DFT results

MnZr(BO3)2 (R-3), (10-17) surface; r2SCAN+U; surface energy: 1.1 J/m²
orthorhombic silver sulfide (Ag2S) (Cmcm), (100) surface; DFT-r2SCAN; surface energy: 0.4 J/m²
tetragonal ThSiS4 (I-42d), (110) surface; DFT-r2SCAN; surface energy: 0.5 J/m²
wurtzite indium antimonide, (11-20) surface; r2SCAN+rVV10; surface energy: 0.5 J/m²
tetragonal Nb5Se4 (I4/m), (210) surface; DFT-r2SCAN (remark: perhaps lowered by a distortion); surface energy: 0.7 J/m²
orthorhombic Ta3TiSi2 (F222), (012) surface; DFT-r2SCAN; surface energy: 2.6 J/m²
TiW2Au (P42/mmc), (211) surface; DFT-r2SCAN; surface energy: 2.5 J/m²
orthorhombic Zr2ThN4 (Cmcm), (130) surface; DFT-r2SCAN; surface energy: 1.3 J/m²
chalcopyrite copper iron sulfide, (112) surface; DFT-r2SCAN (remark: may be polar); surface energy: 0.7 J/m²
monoclinic Al4Lu2Ba6O15 (P2/c), (101) surface; DFT-r2SCAN; surface energy: 1.1 J/m²
monoclinic Th5InTe4 (P2/m), (100) surface; r2SCAN+rVV10; surface energy: 1.1 J/m²
trigonal ScCu4Se4 (P-3m1), (01-12) surface; DFT-r2SCAN; surface energy: 0.2 J/m²
hexagonal OsRe3ZrY (P6_3mc), (11-23) surface; DFT-r2SCAN; surface energy: 2.8 J/m²
rhombohedral Pt4Ti3C2 (R-3m), (10-11) surface; DFT-r2SCAN (remark: perhaps lowered by a distortion); surface energy: 1.6 J/m²
trigonal CdMgSr3Sb2Te2 (P3m1), (01-11) surface; r2SCAN+rVV10; surface energy: 0.6 J/m²
TlInSeS (R3m), (10-17) surface; r2SCAN+rVV10; surface energy: 0.4 J/m²